Calculated properties

compound; symmetry; functional; remark; result
Ta2VC2Si; I4mm; MACE-MPA-0 (machine-learned potential); -; volume 13.1 Å³/atom
WSeO6; Pmma; GGA-PBE; -; formation energy -1.03 eV/atom
AsSb3; Cm; rVV10; -; mean distance from the Sb site to its 3 nearest neighbours 2.873 Å
CuAlO2; Pna21; r²SCAN; doubtful: it includes the strain energy of another functional's geometry; formation energy -2.14 eV/atom